Computed values

[r2SCAN+rVV10] a single Co adatom on Mo(110) with Al in a quarter of its top layer (remark: not checked against measurements; functionals disagree on its spin; the added element's arrangement is assumed): lowest-barrier direction's hop activation energy = 0.607 eV
[PBEsol] single copper adatom on Ta(110) whose surface layer is a quarter Pb (remark: not checked against measurements; the added element's arrangement is assumed): lowest-barrier direction's hop activation energy = 0.873 eV, exchange diffusion barrier with a surface atom = 0.845 eV
[PBEsol] a single Ru adatom on W(100) (remark: the same calculation in r2SCAN+rVV10 missed its lab check on barriers): lowest-barrier direction's hop activation energy = 1.578 eV, surface migration energy by the hopping mechanism, second easiest direction = 1.718 eV, exchange diffusion barrier with a surface atom = 1.668 eV
[PBEsol] single Cu adatom on the Cu_0.75Ti_0.25 surface alloy on Cu(100) (alloyed in the top layer only) (remark: not checked against measurements; the added element's arrangement is assumed): lowest-barrier direction's hop activation energy = 0.661 eV, exchange diffusion barrier with a surface atom = 0.288 eV
[rev-vdW-DF2] single H adatom on the bare Ti termination of TiN(111) (remark: the same calculation in r2SCAN+rVV10 missed its lab check on barriers; the program warned about an electronic state): lowest-barrier direction's hop activation energy = 0.396 eV
[r2SCAN+rVV10] single S adatom on the Ru(0001) surface (remark: this method missed its lab check on barriers; the program warned about an electronic state): lowest-barrier direction's hop activation energy = 0.508 eV
[PBEsol] a single W adatom on bare α-Al2O3(0001) (remark: the same calculation in r2SCAN+rVV10 missed its lab check on barriers; assumes that the spin changes freely along the path): lowest-barrier direction's hop activation energy = 1.035 eV
[RPBE] single Pt adatom on the Co(0001) surface (remark: the same calculation in r2SCAN+rVV10 missed its lab check on barriers): lowest-barrier direction's hop activation energy = 0.149 eV
[r2SCAN+rVV10] Ru/Rh(111) (single adatom, 3% biaxial compression) (remark: not checked against measurements; the slab's magnetism may be an artefact): lowest-barrier direction's hop activation energy = 0.108 eV
[PBEsol] homoepitaxial Ir adatom on Ir(111) under 1.5% biaxial compressive strain (remark: not checked against measurements): lowest-barrier direction's hop activation energy = 0.333 eV
[HSE06//r2SCAN+rVV10] single Au adatom on monolayer WSe2 (remark: the same calculation in r2SCAN+rVV10 missed its lab check on barriers): lowest-barrier direction's hop activation energy = 0.007 eV
[rev-vdW-DF2] individual Co adatom on monolayer graphene (remark: the same calculation in r2SCAN+rVV10 missed its lab check on barriers; functionals disagree on its spin): lowest-barrier direction's hop activation energy = 0.402 eV